Ge(100)-(2×1), with one Br on each dimer atom, etch step (*Ge)2GeBr2 + HCl(g) → (*Ge)GeBr2Cl + *GeH (HCl breaking the Ge-Ge back bond; once the site has reacted with 1 Br2), 1.28 nm² cell / HSE06-D3(BJ)//r²SCAN+rVV10 (remark: includes the strain of a crowded layer; its k-points omit Γ, so the gap may be too wide; one ligand starts as a bridge to another atom) / calculated pre-reaction bandgap of the thin slab with surface states: 1.41 eV / pre-reaction highest occupied energy level of the slab with respect to vacuum: -6.20 eV / E$_{LUMO}$ (slab, before reaction, vs. vacuum): -4.79 eV
clean m-HfO$_2$(001), C atom (in C4H10AlO; bonded to H, O and 2 C) of reacted AlMe2(OiPr) (split into C4H10AlO (on Hf and O) and CH3 (on Hf)), coverage 0.95 per nm² / r²SCAN on r²SCAN+rVV10 geometries (remark: the surface is metastable, as it has a lower form; other products may be lower) / Bader effective charge of carbon in the ground state: 0.49 e / Bader atomic charge q(C) in the core-hole final state, hole charge counted: -0.62 e / adsorbate's uptake of Bader electrons in response to core ionisation (overstates the charge transfer): 0.14
beta-Si$_3$N$_4$, complex formed by a C-for-Si substitution and a Ge-for-Si substitution, charge -1, spin 1/2, about C1 symmetry, nucleus: Si with 4 N at 1.72 to 1.74 Å, 2.49 Å from the atom with the most spin / r²SCAN on HSE06 geometries (remark: the isotropic part lacks core polarization) / isotropic part of the ²⁹Si hyperfine tensor: -63.8 MHz / silicon-29 dipolar hyperfine coupling constant (A∥ − A$_{iso}$)/2: -3.44 MHz
zinc- and tantalum-doped TiO$_2$ anatase (4 Zn and 8 Ta in place of titanium in 12 formula units), lowest arrangement found, stress-free, space group P-1, the ideal anatase cell's axes a ≤ b / PBEsol (remark: not checked against measurements) / lattice parameter along the a axis: 3.848 Å / b: 3.872 Å / unit-cell edge length c: 10.319 Å / cell volume per formula unit: 38.43 Å³ / maximum deviation from 90° of the angles between lattice vectors: 0.4 deg
germanium vacancy close to the Ge(001)/SiO$_2$ interface, 4.9 Å into the Ge from interface 1, at a site bonded to 4 Ge / HSE06 (remark: one site in one model; this method missed its lab check) / a$_{iso}$ (73Ge, atom with the most spin, q = -3): -178.5 MHz
bare Al(111), ordered monolayer of the phosphonic acid C6H7O3P (R-PO(OH)2 → RPO3H* + ½ H2, R = phenyl), 4.84 molecules per nm², 2 per cell / rev-vdW-DF2 (remark: this kind of calculation missed its lab check) / molecular layer thickness, taken as the vertical distance from the uncoated surface's top atom to the layer's top atom, H not counted: 7.2 Å
near-interface interstitial O atom in the Al$_2$SiO$_5$-on-GaN(0001) stack, 1.3 Å into the amorphous Al2SiO5 from interface 2, the N face, (000-1), of GaN against Al2SiO5, bonded to 2 Al + 1 Si at charge +2, bonded to 3 Al at charge -2 / r2SCAN (remark: one site in one model; a metastable level in HSE06; the defect moves or rebonds away from this site; its depth differs with its charge; the same calculation in HSE06 missed its lab check) / energy of the 0/-1 transition level relative to the valence-band edge of GaN: 1.96 eV
2H-MoSe$_2$ (P63/mmc) substitutionally doped with phosphorus to 5.0×10²⁰ cm⁻³ (1.56% of the selenium sites), bulk layered crystal, periodic array of neutral dopants, at the undoped r2SCAN+rVV10 lattice, no spin-orbit coupling / LAK on r²SCAN+rVV10 geometries (remark: not checked against measurements) / spectral weight of the lowest sublevel of the split VB edge for minority spin: 9 %